We ran r2SCAN on SnSi₃ (P3m1, No. 156) and found that its D_calc is 3.589 g/cm^3, its mean nearest-neighbour distance is 2.434 Å, its unit cell dimension a is 4.034 Å, its c-axis length is 13.32 Å and its mean separation ⟨d⟩ between silicon and its 4 closest neighbors is 2.462 Å.